Ti7Al6 [R-3m]; BLYP; DOS near EF (about ±0.4 eV) 0.877 states/eV per atom
WIr2Rh [Amm2], Ag at the Ir position (Ag_Ir) (site 2 of 3), substitution level 1/16; r²SCAN+SOC; DOS near EF (about ±0.4 eV) 0.602 states/eV per atom
La3CoAl3Sn2 [P31m], neutral Sn vacancy (V_Sn), 27 atoms/cell; mBEEF; DOS near EF (about ±0.4 eV) 0.549 states/eV per atom
Pd4In3Al [R3], Cd at the In position (Cd_In), substitution level 1/12; HISS; DOS near EF (about ±0.4 eV) 0.275 states/eV per atom
1T-PtSe2 [P-3m1], Bi substituting for Pt, 1 in 9; r²SCAN+D3(BJ); DOS near EF (about ±0.4 eV) 0.180 states/eV per atom
Y3Ag2Al [P4/mmm]; rev-vdW-DF2; DOS near EF (about ±0.4 eV) 0.781 states/eV per atom
TaNb3AsP3 [Cm], Ge at the P position (Ge_P) (site 5 of 6), substitution level 1/12; HSE06 hybrid DFT; DOS near EF (about ±0.4 eV) 0.194 states/eV per atom
IrGe4 [P3121], In at the Ge position (In_Ge) (site 2 of 3), substitution level 1/24; r²SCAN+rVV10; DOS near EF (about ±0.4 eV) 0.235 states/eV per atom
HfZrNiSi3 [Pm]; DFT (PBEsol); DOS near EF (about ±0.4 eV) 0.651 states/eV per atom
Y6ZrO12 [R-3]; r2SCAN meta-GGA; DOS near EF (about ±0.4 eV) 0.757 states/eV per atom
TaVMoC2 [R3m]; HSE06 hybrid DFT; DOS near EF (about ±0.4 eV) 0.479 states/eV per atom
LaYSc8Ni10 [I4/mmm]; DFT (PBEsol); DOS near EF (about ±0.4 eV) 0.703 states/eV per atom; mixing energy relative to YSc4Ni5 and LaSc4Ni5 in the P4/mmm structure 7.966 meV atom⁻¹